[r2SCAN+rVV10] amorphous Si3N4, surface groups: 4.3 NH2/nm² + 4.3 NH/nm², inhibitor layer of benzenethiol (bound by PhSH + NH2* → C6H5S* + NH3), in-plane cell area 1.16 nm², areal density of 0.9 molecules/nm² (remark: one patch of a glass that a learned potential made; the slab has a lower form; this layer may not form): average sulfur–silicon distance for the bonds that attach the adsorbate to the surface = 2.19 Å, Bader charge of the largest adsorbed moiety of a molecule, averaged over the molecules = -0.74 e, shift in the slab cell's dipole moment on inhibitor coverage, relative to the uninhibited surface (positive end towards vacuum counted as positive) = -0.22 e Å